Computed values

Calculations on orthorhombic ordered Sn₀.₃₇₅Ge₀.₆₂₅ (space group No. 25) with r²SCAN yield a mean atomic volume of 27.3 Å^3/atom.
With HSE06, we obtain for PbNb2O6 (space group C2/m) (-1.5% biaxial strain in the (001) plane) a longest Pb–X distance (X = first-shell neighbor) of 2.545 angstrom and an ε⊥ (normal to the (001) plane) of 1.443 %.
Calculations on tetragonal ordered Zn₀.₅Hg₀.₅S (space group No. 122) with GLLB-SC yield a harmonic mean of the directional hole effective masses of 0.349 m_0.
Calculations on trigonal BaBiSbO₆ (space group No. 149) with MACE-MPA-0 (machine-learned potential) (remark: without LO-TO splitting) yield a top zone-centre optical mode of 590 cm^-1.
With HSE06, we obtain for Li3Lu2ScSe6 (space group P-31m) a calculated bandgap energy of 2.25 eV.
With r²SCAN, we obtain for ZnSnSb2 (space group I-42d) (-0.75% biaxial strain in the (110) plane) a strain energy of 1.128 meV/atom and a mean in-plane stress σ∥ (positive = tensile) of -0.766 GPa.
Calculations on monoclinic ordered Nb₂CSe₀.₅S₀.₅Te (space group No. 8) with r2SCAN+D3(BJ) yield a lattice parameter a of 19.40 angstrom, a length of lattice vector b of 3.350 angstrom, a unit cell dimension c of 5.794 angstrom, a density ρ of 7.042 g cm⁻³, an average nearest-neighbor distance ⟨dNN⟩ of 2.417 angstrom and a conventional-cell β of 107.4 deg.
With rVV10, we obtain for WSn3S6Te2 (space group P3m1) (on the lattice of WMo3S6Te2) (remark: without LO-TO splitting) a top zone-centre optical mode of 380 cm^-1.
With r2SCAN+D3(BJ)+SOC, we obtain for monoclinic YSAt (space group No. 11) an electron effective mass m* of 1.14 m_0.
Calculations on Cu2CdSnSeTe3 (space group Cm) (-1.5% uniaxial strain along [010]) with r²SCAN (remark: without LO-TO splitting) yield a top zone-centre optical mode of 203 cm^-1.
Calculations on trigonal InGa₅As₆ (space group No. 157) (+3% uniaxial deformation along [11-20], cell otherwise fixed) with GGA-PBEsol yield a strain energy of 7.677 meV/atom and a uniaxial stress (tension positive) of 3.365 GPa.
With PET-MAD-S 1.6+D3(BJ) (machine-learned potential), we obtain for triclinic Zn₄SeS₃F₄ (space group No. 1) a mean atomic volume of 19.2 Å^3/atom.
With MACE-MPA-0 (machine-learned potential), we obtain for monoclinic CaAuO₂ (space group No. 12) a bulk modulus K of 76 GPa.
Calculations on Mg4ZnS4Te (space group Imm2) with r²SCAN (remark: doubtful) yield a harmonic mean of the directional hole effective masses of 0.600 m_0.
With WC, we obtain for tetragonal SnSSe (space group No. 109) (+1.5% uniaxial strain parallel to [110]) a calculated minimum vertical band gap of 0.670 eV.
With GGA-PBEsol, we obtain for Sc2AgGa3 (space group Pmm2) (at 8 GPa) a density of states N(E) averaged over approximately EF ± 0.2 eV of 0.546 states/eV per atom.